DFT results

Crystal & Symmetry & Case & Method & Remark & Isotropic component of the aluminum-27 hyperfine interaction [MHz] & b(²⁷Al) = (A∥ − A_iso)/2 [MHz] \\
\hline
AlN (aluminum nitride) & - & zinc atom occupying an aluminum lattice site neighboring a vacancy on the aluminum sublattice, charge -1, spin 3/2, about Cs symmetry, nucleus: Al with 4 N at 1.86 to 1.89 Å, 5.02 Å from the atom with the most spin, mean of 2 alike & r2SCAN on HSE06 geometries & the isotropic part lacks core polarization & -9.23 & 0.29 \\
alpha-Al₂O₃ & - & calcium atom occupying an aluminum lattice site, charge +2, spin 3/2, about C3 symmetry, nucleus: Al with 6 O at 1.82 to 1.99 Å, 3.25 Å from the atom with the most spin, mean of 3 alike & HSE06 & the ground state is unsure; the isotropic part lacks core polarization & -3.93 & 0.27 \\
wurtzite ZnO & P63mc & Ag on Zn's site next to Al on Zn's site, charge +1, spin 1/2, about C1 symmetry, nucleus: Al with 4 O at 1.75 to 1.79 Å, part of the defect, 3.46 Å from the atom with the most spin & r2SCAN on HSE06 geometries & the isotropic part lacks core polarization & -0.23 & 0.26 \\
HfZrO₄ (hafnium zirconium oxide) & Pc & aluminum atom occupying a hafnium lattice site neighboring hydrogen in an interstitial position, polar orthorhombic phase, Hf and Zr in alternate (001) planes, charge +1, spin 1/2, about C1 symmetry, nucleus: Al with 6 O at 1.86 to 2.14 Å and 1 H at 2.13 Å, part of the defect, 2.14 Å from the atom with the most spin & DD-PBE0 on HSE06 geometries & a lower, rearranged state exists; the isotropic part lacks core polarization & -13.1 & 0.94 \\